DFT results

Crystal & Case & Theory & Remark & Arrhenius activation energy of the reaction from the adsorbed state (250 °C) [eV] & Log10 of the rate constant of the reaction from the adsorbed state in s⁻¹ (250 °C) & Log10 of the reverse rate constant in s⁻¹ (250 °C) & Log10 of the reaction probability per collision (250 °C) \\
\hline
amorphous SiO2 with 4.1 OH per nm² & reaction O-H* + HfCl4 → O-HfCl3* + HCl at a full inhibitor layer of 2,2,6,6-tetramethyl-3,5-heptanedione (enol) (bound by Hthd + OH* → C11H19O2* + H2O; 1.4 per nm²), 1.45 nm² cell, gas at 10 Pa & transition-state theory on HSE06-D3(BJ)//r2SCAN+rVV10 & not checked against measurements; a higher saddle may lie on the way; an unconfirmed saddle; one patch of a glass that a learned potential made; the reference layer relaxed to a lower form; the slab has a lower form; with estimated vibrations & 0.68 & 6.5 & 10.6 & -1.4 \\